Simulation summary

Within DFT (LDA), hexagonal InGaO3 (-4.5% isotropic strain within the (11-20) plane) is found to have a perpendicular strain ε⊥ along the (11-20) normal of 5.494 %.

BaSb2O6 (space group P-31m) (-1.2% biaxial strain in the (11-20) plane) was studied in DFT-PBEsol, where its perpendicular strain ε⊥ along the (11-20) normal equals 0.959 %.

Zr3PtS8 (space group R-3m, no. 166) (-1% isotropic strain within the (11-20) plane) was studied in DFT-PBE, where its perpendicular strain ε⊥ along the (11-20) normal equals 0.533 %.

Within DFT-PBE, YLuO3 (space group R32) (+2% biaxial strain in the (11-20) plane) is found to have a perpendicular strain ε⊥ along the (11-20) normal of -1.701 %.